Within r2SCAN meta-GGA, Sb_Nb in Ta6Nb2CN3 (space group P2/m) (substitution level 1/4) is found to have a length of lattice vector a of 5.330 Å, a unit cell dimension b of 3.087 Å, a lattice parameter c of 10.07 Å, a mean dopant-site bond length (CN = 3) of 2.643 Å and a relative variation of the volume per atom of 1.887 %.
Within HISS, a (10-10)-oriented surface of HP-LaPdSn (19.7 Å thin film) is found to have a work function φ of 2.71 eV.